First-principles data

RbNbWO6 [No. 74] by r2SCAN meta-GGA => cohesive energy with spin-orbit coupling 6.13 eV/atom
TiNi4Ir [No. 12] by r2SCAN meta-GGA => cohesive energy with spin-orbit coupling 5.20 eV/atom
La3OsO8 [No. 2] by r2SCAN meta-GGA => cohesive energy with spin-orbit coupling 6.33 eV/atom
RbCoHfS3 [P21/m] by r2SCAN meta-GGA => cohesive energy with spin-orbit coupling 4.80 eV/atom